Calculated properties

r2SCAN meta-GGA gives an O atom (bonded to 1 In and 2 Ga; 2.83 Å from the defect) at an O vacancy holding two H (charge 0; as two H on metals; the missing O was bonded to 1 In and 2 Ga; nearest metals Ga at 1.9 Å, In at 2.4 Å, In at 3.1 Å, Ga at 3.3 Å and Ga at 3.4 Å) in amorphous InGaO_x (In/Ga = 1/2) (remark: not checked against measurements; a learned potential made the glass; includes a lasting rearrangement of the glass; with the core hole its sign may differ) an initial-state O 1s binding energy relative to the average for oxygen in the defect-free film of 0.15 eV and a change in the atom's initial-state O 1s binding energy on introducing the defect of -0.05 eV.

r2SCAN meta-GGA gives an O atom (bonded to 2 In and 1 Ga; to 2 In and 2 Ga without the defect; 2.58 Å from the defect) at an O vacancy (charge +2; the missing O was bonded to 2 In and 2 Ga; nearest metals Ga at 2.2 Å, In at 2.6 Å, In at 2.7 Å, Ga at 2.7 Å and Ga at 3.4 Å) in amorphous InGaO_x (In/Ga = 2/1) (remark: not checked against measurements; a learned potential made the glass; without the cell's charged background, about 0.2 eV higher per unit of positive charge; with the core hole its sign may differ) an initial-state O 1s binding energy relative to the average for oxygen in the defect-free film of 0.46 eV and a change in the atom's initial-state O 1s binding energy on introducing the defect of 0.09 eV.

r2SCAN meta-GGA gives an O atom (bonded to 2 Ga and 1 Zn; 2.87 Å from the defect) at an O vacancy holding two H (charge +2; as one H on metal and a hydroxyl; the missing O was bonded to 1 In, 1 Ga and 2 Zn; nearest metals Ga at 1.7 Å, Zn at 2.1 Å, Zn at 2.3 Å, In at 2.8 Å and Ga at 3.5 Å) in amorphous In-Ga-Zn oxide (In:Ga:Zn = 1:3:2) (remark: not checked against measurements; a learned potential made the glass; without the cell's charged background, about 0.2 eV higher per unit of positive charge; with the core hole its sign may differ) an initial-state O 1s binding energy relative to the average for oxygen in the defect-free film of 0.11 eV and a change in the atom's initial-state O 1s binding energy on introducing the defect of -0.11 eV.

r2SCAN meta-GGA predicts that an O atom (bonded to 2 In and 1 Ga; to 1 In and 2 Ga without the defect; 3.83 Å from the defect) at an O vacancy (charge 0; the missing O was bonded to 1 In and 2 Ga; nearest metals Ga at 1.7 Å, Ga at 1.7 Å, In at 2.5 Å, In at 2.9 Å and Ga at 3.2 Å) in amorphous In-Ga oxide (In:Ga = 1:1) (remark: not checked against measurements; a learned potential made the glass; with the core hole its sign may differ) has an initial-state O 1s binding energy relative to the average for oxygen in the defect-free film of -0.02 eV and a change in the atom's initial-state O 1s binding energy on introducing the defect of -0.12 eV.

r2SCAN meta-GGA predicts that an O atom (bonded to 1 In, 1 Ga and 2 Zn; 2.74 Å from the defect) at an O vacancy (charge +2; the missing O was bonded to 1 In and 3 Zn; nearest metals Zn at 2.0 Å, Zn at 2.1 Å, In at 2.3 Å, Zn at 2.6 Å and In at 3.2 Å) in amorphous InGaZnO4 (remark: not checked against measurements; a learned potential made the glass; without the cell's charged background, about 0.2 eV higher per unit of positive charge; with the core hole its sign may differ) has an initial-state O 1s binding energy relative to the average for oxygen in the defect-free film of -0.10 eV and a change in the atom's initial-state O 1s binding energy on introducing the defect of -0.05 eV.

r2SCAN meta-GGA predicts that an O atom (bonded to 2 In and 1 Ga; 3.96 Å from the defect) at interstitial H (charge -1; as H on metal; nearest metals Ga at 1.7 Å, In at 2.1 Å, In at 2.4 Å, Zn at 2.8 Å and In at 3.0 Å) in amorphous In-Ga-Zn-O (In:Ga:Zn = 1:2:1) (remark: not checked against measurements; a learned potential made the glass; usually not the lowest form at this charge; includes a lasting rearrangement of the glass; without the cell's charged background, about 0.2 eV higher per unit of positive charge; with the core hole its sign may differ) has an initial-state O 1s binding energy relative to the average for oxygen in the defect-free film of -0.32 eV and a change in the atom's initial-state O 1s binding energy on introducing the defect of -0.06 eV.

r2SCAN meta-GGA gives an O atom (bonded to 2 In and 2 Zn; 3.80 Å from the defect) at interstitial H (charge -1; as H on metal; nearest metals In at 1.8 Å, In at 2.3 Å, In at 2.4 Å, Zn at 2.7 Å and In at 3.4 Å) in amorphous In-Ga-Zn-O (In:Ga:Zn = 5:1:3) (remark: not checked against measurements; a learned potential made the glass; usually not the lowest form at this charge; includes a lasting rearrangement of the glass; without the cell's charged background, about 0.2 eV higher per unit of positive charge; with the core hole its sign may differ) an initial-state O 1s binding energy relative to the average for oxygen in the defect-free film of 0.22 eV and a change in the atom's initial-state O 1s binding energy on introducing the defect of -0.17 eV.

r2SCAN meta-GGA gives an O atom (neighbours Zn at 1.92 Å (which has 4 O), Zn at 1.99 Å (4 O), Zn at 2.13 Å (5 O), In at 2.18 Å (6 O)) in amorphous In-Ga-Zn-O (In:Ga:Zn = 5:1:6) (defect-free, quenched sample 2) (remark: not checked against measurements; a learned potential made the glass) an initial-state O 1s binding energy relative to the average for oxygen in the defect-free film of 0.11 eV.

r2SCAN meta-GGA gives an O atom (bonded to 4 In; 3.02 Å from the defect) at interstitial H (charge -1; as H on metal; nearest metals In at 2.0 Å, In at 2.0 Å, In at 2.7 Å, In at 3.1 Å and In at 3.2 Å) in amorphous InZnO_x (In/Zn = 5/1) (remark: not checked against measurements; a learned potential made the glass; usually not the lowest form at this charge; includes a lasting rearrangement of the glass; without the cell's charged background, about 0.2 eV higher per unit of positive charge; with the core hole its sign may differ) an initial-state O 1s binding energy relative to the average for oxygen in the defect-free film of 0.13 eV and a change in the atom's initial-state O 1s binding energy on introducing the defect of 0.07 eV.

r2SCAN meta-GGA predicts that an O atom (bonded to 1 In and 2 Zn; to 1 In and 3 Zn without the defect; 3.06 Å from the defect) at an O vacancy holding one H (charge +1; as H on metal; the missing O was bonded to 3 In and 1 Zn; nearest metals Zn at 2.0 Å, In at 2.1 Å, In at 2.2 Å, In at 2.7 Å and Zn at 2.8 Å) in amorphous InZnO_x (In/Zn = 1/3) (remark: not checked against measurements; a learned potential made the glass; without the cell's charged background, about 0.2 eV higher per unit of positive charge; with the core hole its sign may differ) has an initial-state O 1s binding energy relative to the average for oxygen in the defect-free film of -0.11 eV and a change in the atom's initial-state O 1s binding energy on introducing the defect of -0.09 eV.

r2SCAN meta-GGA predicts that an O atom (bonded to 3 Ga; 2.86 Å from the defect) at an O vacancy (charge 0; the missing O was bonded to 3 Ga; nearest metals Ga at 1.5 Å, Ga at 1.7 Å, Ga at 2.2 Å, Ga at 3.3 Å and Ga at 3.5 Å) in amorphous Ga2O3 (remark: not checked against measurements; a learned potential made the glass; with the core hole its sign may differ) has an initial-state O 1s binding energy relative to the average for oxygen in the defect-free film of -0.03 eV and a change in the atom's initial-state O 1s binding energy on introducing the defect of -0.06 eV.

r2SCAN meta-GGA predicts that an O atom (bonded to 4 Zn; 2.78 Å from the defect) at an O vacancy holding one H (charge -1; as H on metal; the missing O was bonded to 1 Ga and 3 Zn; nearest metals Zn at 1.5 Å, Zn at 1.6 Å, Zn at 1.8 Å, Zn at 2.0 Å and Zn at 3.3 Å) in amorphous GaZnO_x (Ga/Zn = 1/2) (remark: not checked against measurements; a learned potential made the glass; metals trap two of the electrons, and in HSE06 such forms are almost never as stable as charge +1; without the cell's charged background, about 0.2 eV higher per unit of positive charge; with the core hole its sign may differ) has an initial-state O 1s binding energy relative to the average for oxygen in the defect-free film of -0.31 eV and a change in the atom's initial-state O 1s binding energy on introducing the defect of 0.13 eV.

r2SCAN meta-GGA gives an O atom (bonded to 1 In, 1 Ga and 2 Zn; 2.61 Å from the defect) at an O vacancy holding one H (charge +1; as H on metal; the missing O was bonded to 1 In, 2 Ga and 1 Zn; nearest metals Ga at 1.8 Å, Zn at 1.9 Å, In at 2.6 Å, Ga at 2.9 Å and Ga at 3.3 Å) in amorphous In-Ga-Zn-O (In:Ga:Zn = 1:3:6) (remark: not checked against measurements; a learned potential made the glass; includes a lasting rearrangement of the glass; without the cell's charged background, about 0.2 eV higher per unit of positive charge; with the core hole its sign may differ) an initial-state O 1s binding energy relative to the average for oxygen in the defect-free film of -0.37 eV and a change in the atom's initial-state O 1s binding energy on introducing the defect of -0.23 eV.

r2SCAN meta-GGA predicts that an O atom (bonded to 1 In and 3 Zn; 3.49 Å from the defect) at an O vacancy holding one H (charge +1; as H on metal; the missing O was bonded to 1 In and 4 Zn; nearest metals Zn at 1.8 Å, Zn at 2.2 Å, In at 2.2 Å, Zn at 2.6 Å and Zn at 2.7 Å) in amorphous InZnO_x (In/Zn = 1/5) (remark: not checked against measurements; a learned potential made the glass; without the cell's charged background, about 0.2 eV higher per unit of positive charge; with the core hole its sign may differ) has an initial-state O 1s binding energy relative to the average for oxygen in the defect-free film of 0.03 eV and a change in the atom's initial-state O 1s binding energy on introducing the defect of 0.04 eV.

r2SCAN meta-GGA predicts that an O atom (bonded to 3 In and 1 Zn; 3.28 Å from the defect) at interstitial H (charge +1; as a hydroxyl; nearest metals In at 2.5 Å, Zn at 2.6 Å, In at 2.8 Å, In at 2.8 Å and Zn at 2.8 Å) in amorphous In-Ga-Zn-O (In:Ga:Zn = 3:1:1) (remark: not checked against measurements; a learned potential made the glass; includes a lasting rearrangement of the glass; without the cell's charged background, about 0.2 eV higher per unit of positive charge; with the core hole its sign may differ) has an initial-state O 1s binding energy relative to the average for oxygen in the defect-free film of -0.02 eV and a change in the atom's initial-state O 1s binding energy on introducing the defect of 0.08 eV.

r2SCAN meta-GGA gives an O atom (bonded to 4 In; 2.78 Å from the defect) at an O vacancy holding one H (charge -1; as H on metal; the missing O was bonded to 3 In and 1 Ga; nearest metals In at 2.2 Å, In at 2.2 Å, Ga at 2.6 Å, In at 2.9 Å and In at 3.0 Å) in amorphous In-Ga-Zn oxide (In:Ga:Zn = 4:1:1) (remark: not checked against measurements; a learned potential made the glass; metals trap two of the electrons, and in HSE06 such forms are almost never as stable as charge +1; includes a lasting rearrangement of the glass; without the cell's charged background, about 0.2 eV higher per unit of positive charge; with the core hole its sign may differ) an initial-state O 1s binding energy relative to the average for oxygen in the defect-free film of 0.03 eV and a change in the atom's initial-state O 1s binding energy on introducing the defect of 0.00 eV.

r2SCAN meta-GGA predicts that an O atom (bonded to 2 In and 1 Ga; 2.87 Å from the defect) at interstitial H (charge +1; as a hydroxyl; nearest metals Ga at 2.4 Å, In at 2.5 Å, Ga at 2.5 Å, Zn at 2.6 Å and Ga at 2.9 Å) in amorphous In-Ga-Zn-O (In:Ga:Zn = 2:2:1) (remark: not checked against measurements; a learned potential made the glass; without the cell's charged background, about 0.2 eV higher per unit of positive charge; with the core hole its sign may differ) has an initial-state O 1s binding energy relative to the average for oxygen in the defect-free film of 0.04 eV and a change in the atom's initial-state O 1s binding energy on introducing the defect of 0.06 eV.

r2SCAN meta-GGA gives an O atom (bonded to 4 In; 3.93 Å from the defect) at an O vacancy (charge 0; the missing O was bonded to 4 In; nearest metals In at 2.0 Å, In at 2.0 Å, In at 2.5 Å, In at 3.0 Å and Zn at 3.4 Å) in amorphous In-Ga-Zn-O (In:Ga:Zn = 10:1:1) (remark: not checked against measurements; a learned potential made the glass; it may ionize in a larger cell; with the core hole its sign may differ) an initial-state O 1s binding energy relative to the average for oxygen in the defect-free film of 0.01 eV and a change in the atom's initial-state O 1s binding energy on introducing the defect of -0.03 eV.

r2SCAN meta-GGA gives an O atom (bonded to 1 In and 2 Ga; to 1 In and 3 Ga without the defect; 2.21 Å from the defect) at an O vacancy holding one H (charge +1; as H on metal; the missing O was bonded to 2 In and 1 Ga; nearest metals In at 2.0 Å, In at 2.4 Å, Ga at 2.4 Å, Ga at 3.2 Å and Zn at 3.5 Å) in amorphous In-Ga-Zn-O (In:Ga:Zn = 3:1:2) (remark: not checked against measurements; a learned potential made the glass; without the cell's charged background, about 0.2 eV higher per unit of positive charge; with the core hole its sign may differ) an initial-state O 1s binding energy relative to the average for oxygen in the defect-free film of -0.06 eV and a change in the atom's initial-state O 1s binding energy on introducing the defect of 0.27 eV.

r2SCAN meta-GGA predicts that an O atom (bonded to 2 In, 1 Ga and 1 Zn; 3.94 Å from the defect) at an O vacancy (charge 0; the missing O was bonded to 2 In and 1 Ga; nearest metals Ga at 1.6 Å, In at 1.9 Å, In at 2.6 Å, Zn at 2.7 Å and Zn at 2.9 Å) in amorphous In-Ga-Zn oxide (In:Ga:Zn = 2:1:1) (remark: not checked against measurements; a learned potential made the glass; with the core hole its sign may differ) has an initial-state O 1s binding energy relative to the average for oxygen in the defect-free film of -0.25 eV and a change in the atom's initial-state O 1s binding energy on introducing the defect of -0.11 eV.

r2SCAN meta-GGA gives an O atom (bonded to 2 Ga and 1 Zn; 3.96 Å from the defect) at an O vacancy (charge +2; the missing O was bonded to 1 In and 2 Ga; nearest metals In at 2.2 Å, Ga at 2.7 Å, Ga at 2.8 Å, In at 3.3 Å and Ga at 3.5 Å) in amorphous In-Ga-Zn-O (In:Ga:Zn = 1:4:1) (remark: not checked against measurements; a learned potential made the glass; without the cell's charged background, about 0.2 eV higher per unit of positive charge; with the core hole its sign may differ) an initial-state O 1s binding energy relative to the average for oxygen in the defect-free film of 0.09 eV and a change in the atom's initial-state O 1s binding energy on introducing the defect of -0.07 eV.

r2SCAN meta-GGA predicts that an O atom (bonded to 2 In and 1 Ga; 3.91 Å from the defect) at interstitial H (charge +1; as a hydroxyl; nearest metals Ga at 2.3 Å, Ga at 2.5 Å, Zn at 2.7 Å, Ga at 3.3 Å and In at 3.3 Å) in amorphous In-Ga-Zn-O (In:Ga:Zn = 2:1:2) (remark: not checked against measurements; a learned potential made the glass; includes a lasting rearrangement of the glass; without the cell's charged background, about 0.2 eV higher per unit of positive charge; with the core hole its sign may differ) has an initial-state O 1s binding energy relative to the average for oxygen in the defect-free film of -0.07 eV and a change in the atom's initial-state O 1s binding energy on introducing the defect of 0.04 eV.

r2SCAN meta-GGA gives an O atom (of a hydroxyl; neighbours In at 2.13 Å (which has 5 O), Zn at 2.16 Å (4 O), In at 2.22 Å (5 O); H at 0.976 Å; 0.98 Å from the defect) at interstitial H (charge +1; as a hydroxyl; nearest metals In at 2.6 Å, In at 2.7 Å, Zn at 2.9 Å, In at 3.2 Å and In at 3.3 Å) in amorphous In-Ga-Zn oxide (In:Ga:Zn = 4:2:3) (remark: not checked against measurements; a learned potential made the glass; without the cell's charged background, about 0.2 eV higher per unit of positive charge; with the core hole its sign may differ) an initial-state O 1s binding energy relative to the average for oxygen in the defect-free film of 1.21 eV and a change in the atom's initial-state O 1s binding energy on introducing the defect of 1.87 eV.

r2SCAN meta-GGA gives an O atom (bonded to 2 Ga and 1 Zn; 1.90 Å from the defect) at interstitial H (charge +1; as a hydroxyl; nearest metals Ga at 2.4 Å, Ga at 2.5 Å, Ga at 2.8 Å, Ga at 2.8 Å and In at 3.2 Å) in amorphous In-Ga-Zn-O (In:Ga:Zn = 2:3:1) (remark: not checked against measurements; a learned potential made the glass; without the cell's charged background, about 0.2 eV higher per unit of positive charge; with the core hole its sign may differ) an initial-state O 1s binding energy relative to the average for oxygen in the defect-free film of 0.03 eV and a change in the atom's initial-state O 1s binding energy on introducing the defect of 0.39 eV.

r2SCAN meta-GGA predicts that an O atom (bonded to 1 In and 2 Ga; 2.89 Å from the defect) at an O vacancy (charge +2; the missing O was bonded to 4 Ga; nearest metals Ga at 2.2 Å, Ga at 2.2 Å, Ga at 2.5 Å, Ga at 2.7 Å and Ga at 3.5 Å) in amorphous InGaO_x (In/Ga = 1/5) (remark: not checked against measurements; a learned potential made the glass; without the cell's charged background, about 0.2 eV higher per unit of positive charge; with the core hole its sign may differ) has an initial-state O 1s binding energy relative to the average for oxygen in the defect-free film of 0.70 eV and a change in the atom's initial-state O 1s binding energy on introducing the defect of 0.60 eV.

r2SCAN meta-GGA predicts that an O atom (bonded to 2 In and 3 Zn; to 2 In and 2 Zn without the defect; 3.07 Å from the defect) at an O vacancy holding two H (charge 0; as two H on metals; the missing O was bonded to 1 In and 2 Zn; nearest metals Zn at 2.2 Å, In at 2.2 Å, Zn at 2.4 Å, In at 2.9 Å and Zn at 3.2 Å) in amorphous In-Ga-Zn oxide (In:Ga:Zn = 2:1:3) (remark: not checked against measurements; a learned potential made the glass; with the core hole its sign may differ) has an initial-state O 1s binding energy relative to the average for oxygen in the defect-free film of 0.35 eV and a change in the atom's initial-state O 1s binding energy on introducing the defect of -0.10 eV.

r2SCAN meta-GGA gives an O atom (neighbours Ga at 1.84 Å (which has 5 O), Zn at 1.98 Å (4 O), In at 2.11 Å (5 O), In at 2.35 Å (6 O)) in amorphous In-Ga-Zn-O (In:Ga:Zn = 1:1:2) (defect-free, quenched sample 3) (remark: not checked against measurements; a learned potential made the glass) an initial-state O 1s binding energy relative to the average for oxygen in the defect-free film of -0.22 eV.

r2SCAN meta-GGA gives an O atom (bonded to 4 In; 3.40 Å from the defect) at interstitial H (charge +1; as a hydroxyl; nearest metals Zn at 2.5 Å, Zn at 2.5 Å, In at 2.7 Å, In at 2.9 Å and Zn at 3.1 Å) in amorphous InZnO_x (In/Zn = 1/2) (remark: not checked against measurements; a learned potential made the glass; includes a lasting rearrangement of the glass; without the cell's charged background, about 0.2 eV higher per unit of positive charge; with the core hole its sign may differ) an initial-state O 1s binding energy relative to the average for oxygen in the defect-free film of 0.24 eV and a change in the atom's initial-state O 1s binding energy on introducing the defect of 0.10 eV.